At the HSE06 (partly with r2SCAN force constants) + T-matrix and Boltzmann transport level, the Au_C defect in 4H-silicon carbide (4H polytype, C(h) site, q = +3, no phonon-carrier scattering, defect concentration 1×10²⁰ cm⁻³, directionally averaged) (remark: the same calculation in r2SCAN missed its lab check on dopants that give free carriers; from a small supercell, whose images affect the defect strongly) shows a lattice thermal conductivity at 300 K (with only the defect's mass change) of 135 W/(m K).